DD-PBE0 on HSE06 geometries gives Ba on Hf's site next to interstitial Cu in monoclinic HfO2 (P21/c) (charge +1, spin 1, about C1 symmetry, nucleus: Cu with 4 O at 1.90 to 1.93 Å and 2 Hf at 2.55 to 2.56 Å, part of the defect and with the most spin) (remark: transition-metal guests' couplings missed their lab check; the orbital term is left out, and may be large) a ⁶³Cu anisotropic hyperfine constant b (A∥ = a + 2b) of -125 MHz.